Task: estimate the PBE+D3 result for Cu2SiO4 in I4_1/amd, no. 141.
Answer: net magnetic moment 0.28 μB per atom